Formula  Space group  Case  Theory  Remark  Result
W2Se3Te  -  sheet  PBE  -  avg. NN distance rNN 2.580 angstrom; distance between the outermost atomic planes 3.572 angstrom; lattice constant a 3.380 angstrom; b 5.841 angstrom; mean distance between the tungsten site and the 6 closest atoms 2.599 angstrom
delafossite AlAuO₂  No. 166  -  PBE  -  ΔHf -1.89 eV per atom
C₂HfTa  No. 115  (100) in-plane biaxial strain of +2%  vdW-DF  -  V/N 15.7 Å^3/atom
Mg3N2O8  P21/c  -1% uniaxial strain along [001]  PBE  doubtful  directionally averaged hole effective mass (harmonic mean) 6.512 m0